Computed values

[PBEsol (partly with r²SCAN force constants) + T-matrix and Boltzmann transport] 3C-SiC in F-43m, Cu on C's site, neutral, 3 unpaired electrons, 1e20 defects/cm³, 300 K, relaxation-time approximation (remark: the same calculation in r2SCAN missed its lab check; leaves out scattering by the defect's spin or reorientation; may not be converged in the phonon mesh; from a small supercell, whose images affect the defect strongly): phonon frequency at 50% thermal conductivity accumulation = 2.2 THz, phonon mean free path (MFP) at which cumulative κ reaches 50% of the total = 1100 nm
[r²SCAN+rVV10] Pca2_1 ZrO2 (010) slab in vacuum (6 cation layers), polar axis c, 2×1 cell, bare, doped with 2 N for O and 1 O vacancy per 54 Å² cell, dopants in the outermost cation layer (remark: not checked against measurements; the k-mesh can miss a band edge): ionization energy of the surface near the dopants = 6.73 eV, ionization energy I of the face farther from the dopants = 7.79 eV, electron affinity E_ea of the film face nearer the dopant atoms = 3.15 eV, electron affinity (E_vac − E_C), far face = 4.21 eV, calculated energy gap (counting any surface states) = 3.58 eV
[LAK on r²SCAN geometries] amorphous indium gallium zinc oxide with an atomic ratio of In:Ga:Zn = 2:1:2, O atom (bonded to 1 In, 1 Ga and 1 Zn; to 1 In, 1 Ga and 2 Zn without the defect; 2.67 Å from the defect) at an O vacancy holding one H (charge +1; as H on metal; the missing O was bonded to 1 In, 1 Ga and 1 Zn; nearest metals Ga at 1.9 Å, Zn at 2.2 Å, Zn at 2.7 Å, In at 3.0 Å and Ga at 3.7 Å) (remark: such values missed their lab check; a learned potential made the glass; the sign means little, as η is near 1): oxygen-17 quadrupolar coupling C_Q = 4.41 MHz
[PBEsol ΔSCF on HSE06 geometries] m-HfO2(001)/a-SiO2 heterostructure, Si atom (bonded to 3 O at 1.69 to 1.75 Å and 1 Hf at 2.69 Å; 1.4 Å from the defect's centre; 0.6 Å into the amorphous SiO2 from the interface) at an O vacancy (charge -1; spin moment 1 μB; 0.6 Å into the amorphous SiO2 from the interface) in a stack (remark: atoms' shifts narrowly missed their lab check; one small model of the interface; the frozen core made Si's shifts 12% too large in test molecules): initial-state part of the defect-induced Si 2p BE shift (same atom, with vs. without the defect) = -0.91 eV, Si 2p ΔBE, final-state part (with defect minus without, same atom) = -0.62 eV
[r²SCAN+rVV10] gallium and vanadium co-doped tetragonal-phase ZrO2 (P42/nmc), at 9.38% and 9.38% of cation sites, respectively, zero external stress, random alloy modelled by one Zr26Ga3V3O64 SQS (remark: this method missed its lab check; the polar phase is strongly distorted; the tetragonal cell is distorted, and is tetragonal only on average): energy relative to the polar orthorhombic Pca2_1 phase = -44.7 meV per formula unit
[HSE06 ΔSCF] film of HfO2 on SiO2-covered Si(110), O atom (bonded to 3 Hf at 2.02 to 2.29 Å; 2.5 Å from the defect's centre; 4.5 Å into the amorphous HfO2 from the SiO2/HfO2 interface nearest the channel's lower face) at an O vacancy (charge 0; 4.8 Å into the amorphous HfO2 from the SiO2/HfO2 interface nearest the channel's upper face) in a stack (remark: atoms' shifts narrowly missed their lab check; one small model of the interface; includes this model's interface dipole): ΔE_B(O 1s) relative to the average inside the defect-free amorphous SiO2 on the upper channel surface = -1.59 eV
[DD-r²SCAN] Si2N2O in Cmc21, P on Si's site, net spin 1 μB at charge -2 and 0 μB at charge -3, in a metastable form at charge -2 (remark: it has rearranged away from the named sites; one charge is never the lowest (negative U); such values missed their lab check): reorganisation energy λ for q = -2, starting at the q = -3 equilibrium geometry = 1.01 eV, Huang-Rhys parameter for charge state -2, from the relaxed geometry of charge state -3 = 22, effective vibrational energy ħΩ of the charge -2 state along the -2/-3 configuration coordinate = 38 meV, reorganisation energy λ for q = -3, starting at the q = -2 equilibrium geometry = 1.07 eV, Huang-Rhys parameter for charge state -3, from the relaxed geometry of charge state -2 = 22, effective vibrational energy ħΩ of the charge -3 state along the -2/-3 configuration coordinate = 42 meV
[r²SCAN] amorphous indium gallium zinc oxide with an atomic ratio of In:Ga:Zn = 2:3:1, O atom (bonded to 3 In at 2.05 to 2.16 Å), defect-free, melt-quenched sample 5 (remark: such values missed their lab check; a learned potential made the glass): oxygen-17 quadrupolar coupling C_Q = 4.07 MHz, quadrupolar asymmetry = 0.46
[r²SCAN ΔSCF on r²SCAN+rVV10 geometries] OH-terminated α-cristobalite SiO2(101) bearing 4.9 single Si–OH groups per square nanometer, O atom (in a molecule with no bond to the surface; bonded to S; accepting 2 H bonds from O) of intact adsorbed MeSO3H, at a coverage of 0.61/nm² (remark: not checked against measurements): core-level O 1s binding-energy shift (relative to O bonded to S in gaseous MeSO3H, 1.43 Å from its heavy neighbour) = -0.50 eV, initial-state part of the O 1s shift (relative to O bonded to S in gaseous MeSO3H, 1.43 Å from its heavy neighbour) = 0.45 eV, final-state (screening) part of the O 1s shift (relative to O bonded to S in gaseous MeSO3H, 1.43 Å from its heavy neighbour) = -0.95 eV
[HSE06] wurtzite AlN in P63mc, Ca on Al's site next to Ca on Al's site, charge 0, spin 1, about C1 symmetry, nucleus: Al with 4 N at 1.86 to 1.90 Å, 3.81 Å from the atom with the most spin (remark: the isotropic part lacks core polarization): a_iso(²⁷Al) = -13.4 MHz, ²⁷Al anisotropic hyperfine constant b (A∥ = a + 2b) = 0.36 MHz
[r²SCAN] Ga-Zn-O in the amorphous phase (Ga:Zn at. ratio 1:1), Zn atom (bonded to 4 O; 3.80 Å from the defect) at an O vacancy holding one H (charge -1; as H on metal; the missing O was bonded to 1 Ga and 2 Zn; nearest metals Zn at 1.5 Å, Zn at 2.1 Å, Ga at 2.7 Å, Ga at 2.9 Å and Ga at 3.4 Å) (remark: such values missed their lab check; a learned potential made the glass; metals trap two of the electrons): ⁶⁷Zn quadrupolar coupling constant C_Q = -18.1 MHz, quadrupolar asymmetry = 0.77
[HSE06] magnesium oxide (MgO), N_O-N_O associate, charge -1, spin 1/2, about D2h symmetry, nucleus: Mg with 1 N at 2.09 Å and 5 O at 2.12 to 2.14 Å, 2.09 Å from the atom with the most spin, mean of 4 alike: magnesium-25 quadrupole coupling constant eQV_zz/h = -7.36 MHz, η_EFG = 0.15, local spin population from Voronoi analysis = -0.002 electrons, s-orbital spin population in the atom's PAW sphere = -0.001 electrons, p-orbital spin population in the atom's PAW sphere = -0.001 electrons